Computed values

crystal & functional & remark & effective work function [eV] \\
\hline
crystalline OsRu gate on Al2O3, interfacial oxygen 2 nm⁻² & r²SCAN & a learned potential made the glass; this method failed its lab check & 5.138 \\